[HSE06 hybrid DFT] IrTi3Ta2 (R-3m): stiffness matrix element C33 = 388.4 GPa, stiffness matrix element C44 = 122.6 GPa, Poisson's ratio (Hill) = 0.271, aggregate compressional wave velocity V_P = 5.370 km s⁻¹, v_t (polycrystal) = 3.010 km s⁻¹, Θ_D (elastic) = 390.8 K
[DFT (PBEsol)] HfSc2O (P63/mmc): stiffness matrix element C33 = 224.3 GPa, stiffness matrix element C44 = 54.89 GPa, Poisson's ratio (Hill) = 0.249, aggregate compressional wave velocity V_P = 5.350 km s⁻¹, v_t (polycrystal) = 3.095 km s⁻¹, Θ_D (elastic) = 401.2 K
[DFT (PBEsol)] Rh2IrTi3 (P4/mmm): stiffness matrix element C33 = 321.6 GPa, stiffness matrix element C44 = 59.45 GPa, Poisson's ratio (Hill) = 0.362, aggregate compressional wave velocity V_P = 5.500 km s⁻¹, v_t (polycrystal) = 2.557 km s⁻¹, Θ_D (elastic) = 351.8 K
[rVV10] Hf3WS8 (P-6m2): stiffness matrix element C33 = 47.26 GPa, stiffness matrix element C44 = 5.96 GPa, Poisson's ratio (Hill) = 0.304
[r2SCAN meta-GGA] ZnAuLa2Si2 (P-6m2): stiffness matrix element C33 = 113.3 GPa, stiffness matrix element C44 = 48.78 GPa, Poisson's ratio (Hill) = 0.270, aggregate compressional wave velocity V_P = 4.584 km s⁻¹, v_t (polycrystal) = 2.573 km s⁻¹, Θ_D (elastic) = 299.1 K
[DFT (PBEsol)] InZnHf4N2 (P-6m2): stiffness matrix element C33 = 246.3 GPa, stiffness matrix element C44 = 104.4 GPa, Poisson's ratio (Hill) = 0.242, aggregate compressional wave velocity V_P = 4.859 km s⁻¹, v_t (polycrystal) = 2.837 km s⁻¹, Θ_D (elastic) = 373.1 K
[DFT (PBEsol)] BiPO4 (I41/a): stiffness matrix element C33 = 196.7 GPa, stiffness matrix element C44 = 37.55 GPa, Poisson's ratio (Hill) = 0.397, aggregate compressional wave velocity V_P = 5.195 km s⁻¹, v_t (polycrystal) = 2.150 km s⁻¹, Θ_D (elastic) = 319.1 K
[HSE12] Sr4SbAs (P4/mmm): stiffness matrix element C33 = 71.12 GPa, stiffness matrix element C44 = 12.75 GPa, Poisson's ratio (Hill) = 0.260, aggregate compressional wave velocity V_P = 3.700 km s⁻¹, v_t (polycrystal) = 2.109 km s⁻¹, Θ_D (elastic) = 209.5 K
[SG4] Ga2IrRhBa (I-4m2): stiffness matrix element C33 = 92.49 GPa, stiffness matrix element C44 = 41.78 GPa, Poisson's ratio (Hill) = 0.269, aggregate compressional wave velocity V_P = 3.770 km s⁻¹, v_t (polycrystal) = 2.118 km s⁻¹, Θ_D (elastic) = 259.7 K
[DFT (PBEsol)] PdSr2 (I4/mcm): stiffness matrix element C33 = 42.15 GPa, stiffness matrix element C44 = 10.06 GPa, unscreened plasma energy averaged over polarisation directions = 2.666 eV, ω_p (basal plane) = 2.593 eV, intraband plasma frequency ω_p (E ∥ c) = 2.805 eV, direction-averaged ρλ = 29.25 10⁻¹⁶ Ω m²
[DFT (PBEsol)] CdIr5 (P4/mmm): stiffness matrix element C33 = 420.3 GPa, stiffness matrix element C44 = 113.9 GPa, Poisson's ratio (Hill) = 0.296, aggregate compressional wave velocity V_P = 4.843 km s⁻¹, v_t (polycrystal) = 2.608 km s⁻¹, Θ_D (elastic) = 353.3 K
[DFT (PBEsol)] AlZn2Y3 (P4/mmm): stiffness matrix element C33 = 91.29 GPa, stiffness matrix element C44 = 59.88 GPa, Poisson's ratio (Hill) = 0.269, aggregate compressional wave velocity V_P = 4.702 km s⁻¹, v_t (polycrystal) = 2.645 km s⁻¹, Θ_D (elastic) = 312.1 K
[DFT (PBEsol)] BaAs (P-6m2): stiffness matrix element C33 = 52.30 GPa, stiffness matrix element C44 = 17.26 GPa, Poisson's ratio (Hill) = 0.295, aggregate compressional wave velocity V_P = 3.381 km s⁻¹, v_t (polycrystal) = 1.824 km s⁻¹, Θ_D (elastic) = 185.2 K
[DFT (PBEsol)] SnSi5 (I-4m2): stiffness matrix element C33 = 133.3 GPa, stiffness matrix element C44 = 60.82 GPa, Poisson's ratio (Hill) = 0.240, Vickers hardness H_V from an empirical formula = 7.728 GPa, aggregate compressional wave velocity V_P = 6.801 km s⁻¹, v_t (polycrystal) = 3.975 km s⁻¹
[DFT (PBEsol)] W4Cu3 (P6/mmm): stiffness matrix element C33 = 500.3 GPa, stiffness matrix element C44 = 58.58 GPa, Poisson's ratio (Hill) = 0.387, aggregate compressional wave velocity V_P = 4.724 km s⁻¹, v_t (polycrystal) = 2.026 km s⁻¹, Θ_D (elastic) = 284.9 K
[HSE06 hybrid DFT] Zn2Sr3Ba (P4mm): stiffness matrix element C33 = 26.10 GPa, stiffness matrix element C44 = 9.75 GPa, Poisson's ratio (Hill) = 0.207, aggregate compressional wave velocity V_P = 2.949 km s⁻¹, v_t (polycrystal) = 1.793 km s⁻¹, Θ_D (elastic) = 172.0 K